First-principles data

compound, symmetry, case, theory, remark, electron work function [eV], measured
Ti5RhSb2, I4/mcm, "(101) surface, 4.6 Å film", r2SCAN, -, 4.26, -
Sn2CuCo, "P-6m2, #187", "(11-20) slab, 8.0 Å film", r2SCAN, doubtful, 4.57, -
Bi8Pd3Pt, "R-3, #148", "(0001) slab, 3.9 Å film", PBEsol, doubtful, 3.93, -
MoWGe2Si2, "Amm2, #38", "(0 1 0) slab, 9.2 Å film", HSE06, -, 4.33, -
NiSi, Pmmn, "(100) surface, 8.8 Å film", r²SCAN+rVV10, -, 4.92, NiSi (Pnma): work function = 4.82 eV
CoIr, "P-6m2, #187", "(11-20) slab, 6.6 Å film", HISS, doubtful, 4.55, -
Zn2Pd3Ti, "P4/mmm, #123", "(1 1 0) slab, 8.1 Å film", HSE06, -, 4.16, -
Ni2CuAl4, Amm2, "(010) surface, 5.5 Å film", r²SCAN+rVV10, "doubtful: the cells may differ in a second way, such as a distortion that only some of them made, so their differences needn't come from the stated change", 4.24, -
CaLaS2, -, "(110) film, about 12 Å thick ({100} on the underlying cubic axes)", MS0, -, 1.68, -
Ca2RhZn3, -, "(10-10) film, about 9 Å thick (on the ordered crystal's own axes), with Ba for the outermost Ca", HSE06, -, 1.97, -
BiSn3Au3, "R-3, #148", "(0001) slab, 12.1 Å film", LDA, -, 4.84, -
RhIrBaP2, "I-4m2, #119", "(1 0 0) slab, 3.9 Å film", HISS, "doubtful: the cells may differ in a second way, such as a distortion that only some of them made, so their differences needn't come from the stated change", 4.52, -
GaIn4Te5, "Immm, #71", "(0 1 0) slab, 12.3 Å film", PBEsol, -, 4.40, -
WTi3, "Cmcm, #63", "(0 0 1) slab, 6.6 Å film", HSE12s, -, 4.43, -
Ti3HfP2, "I4mm, #107", "(1 0 0) slab, 3.6 Å film", r2SCAN, -, 3.62, -
SnAgBa, "P4/nmm, #129", "(1 0 0) slab, 9.7 Å film", r2SCAN, -, 2.95, -
Co3IrRu, -, "(010) film, about 7 Å thick (on the ordered crystal's own axes), with Ni for the outermost Co", r2SCAN, doubtful, 4.86, -
MgZrPdZn, F-43m, "(110) surface, 18.3 Å film", PBEsol, -, 3.94, -
Zn5Pd, -, "(010) film, about 12 Å thick, with Mg for the outermost Zn", OFR2, -, 3.45, -
CrLuO4, "I4_1/amd, #141", "(1 1 0) slab, 4.9 Å film", PBEsol, -, 5.06, -
Pd2AuCuSn4, -, "(10-10) film, about 11 Å thick, with In for the outermost Sn", r2SCAN, -, 4.07, -
AlPd8Fe2, "C2/m, #12", "(0 0 1) slab, 17.4 Å film", PBEsol, -, 4.61, -
Zn2ZrY, "P4/mmm, #123", "(1 1 0) slab, 9.6 Å film", HISS, -, 3.58, -
Zr2Ni4ZnAl, P-3m1, "(11-20) surface, 10.1 Å film", r²SCAN-L, -, 4.25, -
CuAgLa, "C2/m, #12", "(1 1 0) slab, 7.7 Å film", r2SCAN, -, 2.34, -
Sr2Ir2CuSi3, Amm2, "(010) surface, 4.2 Å film", LDA, -, 2.63, -
Cr2W3, "P4/mmm, #123", "(1 1 0) slab, 4.3 Å film", PBEsol, -, 4.74, -
BiIn3Ag2, "Fmm2, #42", "(1 1 0) slab, 4.9 Å film", PBEsol, -, 4.40, -
Sr2PdCuAs4, -, "(110) film, about 8 Å thick (on the ordered crystal's own axes), with Co for the outermost Pd", BEEF-vdW, -, 3.94, -
TaZrHf2Si2, "Fmm2, #42", "(1 1 0) slab, 8.9 Å film", PBEsol, -, 3.72, -
Zn6AuPd2, "P-62m, #189", "(10-10) slab, 19.1 Å film", PBEsol, -, 4.69, -
FeSc5, "C2/m, #12", "(1 1 0) slab, 12.2 Å film", MS-PBEl, -, 2.71, -